- Au2 Pd1 Ti1 (Pmmn, #59): HSE06 (remark: doubtful: it includes the strain energy of another functional's geometry) E_f -0.49 eV/atom